Calculated properties

Gd3ScTa12O36 (Cm, no. 8) by DFT-HSE06 => calculated electronic band gap Eg with SOC included 4.86 eV
CuCd8In15Br32 (Cm, no. 8) by HSEsol => calculated electronic band gap Eg with SOC included 2.42 eV, density 4.83 g/cm^3, decomposition energy (negative if stable) 26 meV atom⁻¹
PbZn15Be16Se32 (I-4) by B3LYP => calculated electronic band gap Eg with SOC included 2.64 eV, density 4.77 g/cm^3, decomposition energy (negative if stable) 42 meV atom⁻¹
Ba4HfTi3O12 (I4mm, no. 107) by DFT-HSE06 => calculated electronic band gap Eg with SOC included 3.63 eV, density 6.69 g/cm^3, decomposition energy (negative if stable) 8 meV atom⁻¹
Ag8Ta3Nb4SbO24 (I4/mmm, no. 139) by DFT-HSE06 => calculated electronic band gap Eg with SOC included 2.81 eV, density 7.70 g/cm^3, decomposition energy (negative if stable) 51 meV atom⁻¹
PrY11In12S36 (Pm, no. 6) by HSE06+D3 (remark: 4f levels left out) => calculated electronic band gap Eg with SOC included 3.02 eV
Ga16Al15BAs32 (I-42m, no. 121) by r²SCANh => calculated electronic band gap Eg with SOC included 1.85 eV, density 4.56 g/cm^3, decomposition energy (negative if stable) 20 meV atom⁻¹
Sn8WO12(SO4)7 (C2, no. 5) by r²SCANh => calculated electronic band gap Eg with SOC included 4.68 eV, density 4.40 g/cm^3, decomposition energy (negative if stable) 44 meV atom⁻¹
LiCu15Ga16Te16S16 (P1) by r²SCANh => calculated electronic band gap Eg with SOC included 1.62 eV, density 5.30 g/cm^3, decomposition energy (negative if stable) 42 meV atom⁻¹
TlAg7B24O40 (P1) by r²SCANh => calculated electronic band gap Eg with SOC included 3.19 eV, density 4.58 g/cm^3, decomposition energy (negative if stable) 11 meV atom⁻¹
In7GaAl24P32 (P-43m, no. 215) by r²SCANh => calculated electronic band gap Eg with SOC included 2.46 eV, density 3.04 g/cm^3, decomposition energy (negative if stable) 12 meV atom⁻¹
Ag8Ga7BO16 (C2/m, no. 12) by r²SCANh => calculated electronic band gap Eg with SOC included 1.80 eV, density 7.34 g/cm^3, decomposition energy (negative if stable) 132 meV atom⁻¹
RbAg7Ta4Nb4O24 (I4mm, no. 107) by DFT-HSE06 => calculated electronic band gap Eg with SOC included 2.86 eV, density 7.67 g/cm^3, decomposition energy (negative if stable) 48 meV atom⁻¹
ScGa7Al8As8P8 (P1, no. 1) by r²SCANh => calculated electronic band gap Eg with SOC included 2.18 eV, density 3.79 g/cm^3, decomposition energy (negative if stable) 75 meV atom⁻¹
HfSn7O8(SO4)8 (P-1, no. 2) by r²SCANh => calculated electronic band gap Eg with SOC included 4.77 eV, density 4.27 g/cm^3, decomposition energy (negative if stable) 34 meV atom⁻¹
ZnSnSbP (Cc, no. 9), temperature: 300, carriers: electrons, doping: 19 by r²SCAN's bands with HSE06's correction to the gap (with spin-orbit coupling) => calculated electronic band gap Eg with SOC included 0.81 eV
Sr24GaSb8O3(BO3)7 (P-6m2, no. 187) by r²SCANh => calculated electronic band gap Eg with SOC included 2.75 eV, density 4.37 g/cm^3, decomposition energy (negative if stable) 23 meV atom⁻¹
Ag12Al12TeSe12S11 (P1) by r²SCANh => calculated electronic band gap Eg with SOC included 2.51 eV, density 4.55 g/cm^3, decomposition energy (negative if stable) 11 meV atom⁻¹
Cu24Ta8Se31S (R3m) by r²SCANh => calculated electronic band gap Eg with SOC included 2.37 eV, density 6.16 g/cm^3, decomposition energy (negative if stable) -1 meV atom⁻¹
Ga16Mo7SeO48 (Fmmm) by r²SCANh => calculated electronic band gap Eg with SOC included 1.88 eV, density 6.00 g/cm^3, decomposition energy (negative if stable) 79 meV atom⁻¹
CaBe15Si16As32 (I-4) by r²SCANh => calculated electronic band gap Eg with SOC included 1.65 eV, density 4.06 g/cm^3, decomposition energy (negative if stable) 42 meV atom⁻¹
BaHg3Cd8S12 (P1, no. 1) by HSEsol => calculated electronic band gap Eg with SOC included 1.63 eV, density 5.43 g/cm^3, decomposition energy (negative if stable) 54 meV atom⁻¹
Sr16Sc31SbO64 (Cm) by DFT-HSE06 => calculated electronic band gap Eg with SOC included 2.85 eV
PrBi7In8O24 (P1, no. 1) by r²SCANh (remark: 4f levels left out) => calculated electronic band gap Eg with SOC included 3.75 eV
Sc17GaMo3O36 (P1, no. 1) by r²SCANh => calculated electronic band gap Eg with SOC included 3.61 eV, density 4.42 g/cm^3, decomposition energy (negative if stable) 19 meV atom⁻¹
LuGa3Al8P12 (P1) by B3LYP => calculated electronic band gap Eg with SOC included 2.97 eV, density 3.09 g/cm^3, decomposition energy (negative if stable) 68 meV atom⁻¹
GeSi26C27 (F-43m) by r²SCANh => calculated electronic band gap Eg with SOC included 2.29 eV, density 3.35 g/cm^3, decomposition energy (negative if stable) 15 meV atom⁻¹
NaTl7S8O24F8 (Cm) by DFT-HSE06 => calculated electronic band gap Eg with SOC included 5.93 eV, density 4.49 g/cm^3, decomposition energy (negative if stable) 8 meV atom⁻¹
Ag16Mg7Ga8GeF56 (C2/m, no. 12) by DFT-HSE06 => calculated electronic band gap Eg with SOC included 3.04 eV
Al48HfGe11O96 (C2/m) by DFT-HSE06 => calculated electronic band gap Eg with SOC included 5.87 eV
Zn16Ti7SnO32 (C2, no. 5) by r²SCANh => calculated electronic band gap Eg with SOC included 3.82 eV, density 5.52 g/cm^3, decomposition energy (negative if stable) 12 meV atom⁻¹
Sr7HgTi12O32 (Cm, no. 8) by DFT-HSE06 => calculated electronic band gap Eg with SOC included 4.16 eV, density 4.62 g/cm^3, decomposition energy (negative if stable) 34 meV atom⁻¹